r2SCAN+D3(BJ) run on WCl3Br (C2/m), at 1 GPa finished: longest center-to-vertex distance in the Br coordination polyhedron = 2.645 Å, volume change = -4.396 %
r2SCAN+D3(BJ) run on Ti2Cl3Br3 (No. 38), (010) plane strained biaxially by +1.5% finished: longest center-to-vertex distance in the Br coordination polyhedron = 2.590 Å, strain perpendicular to the (010) plane = -0.683 %
r2SCAN+D3(BJ) run on C10H6Br2AgI4N2 (P-1), at 3 GPa finished: longest center-to-vertex distance in the Br coordination polyhedron = 2.642 Å, volume change = -15.04 %
DFT-HSE06 run on CuFeBr2I2 (P1), -1% biaxial strain in the (010) plane finished: longest center-to-vertex distance in the Br coordination polyhedron = 2.493 Å, strain perpendicular to the (010) plane = 0.632 %
HSE06+D3 run on Br3F (Cmc21) finished: longest center-to-vertex distance in the Br coordination polyhedron = 2.890 Å
HSE06+D3 run on C11H8BrN3O (No. 2) finished: longest center-to-vertex distance in the Br coordination polyhedron = 1.887 Å
HSE06+D3 run on C16H4Br4N4 (P-1), +1.2% biaxial strain in the (100) plane finished: longest center-to-vertex distance in the Br coordination polyhedron = 1.873 Å, strain perpendicular to the (100) plane = -1.643 %
DFT-r2SCAN run on Rb2MnBr4 (Fmmm), +1% uniaxial strain along [001] finished: longest center-to-vertex distance in the Br coordination polyhedron = 2.692 Å, mean lateral strain ε_lat = -0.258 %
r2SCAN+D3(BJ) run on AgSb2Br12 (P-1) finished: longest center-to-vertex distance in the Br coordination polyhedron = 2.734 Å
DFT-PBEsol run on InBr (Cmcm), -4.5% biaxial strain in the (010) plane finished: longest center-to-vertex distance in the Br coordination polyhedron = 3.108 Å, strain perpendicular to the (010) plane = 4.727 %
HSE06+D3 run on BrI (No. 63), (001) plane strained biaxially by -2% finished: longest center-to-vertex distance in the Br coordination polyhedron = 2.713 Å, strain perpendicular to the (001) plane = 1.353 %
HSE06+D3 run on C14H10Br2 (No. 14), at 1.5 GPa finished: longest center-to-vertex distance in the Br coordination polyhedron = 1.898 Å, volume change = -10.16 %
HSE06+D3 run on C4Br4S3 (No. 2), (010) plane strained biaxially by -0.75% finished: longest center-to-vertex distance in the Br coordination polyhedron = 2.207 Å
r2SCAN+D3(BJ) run on GaSeBr7 (No. 7), uniaxial strain ∥ [100]: +1% finished: longest center-to-vertex distance in the Br coordination polyhedron = 2.353 Å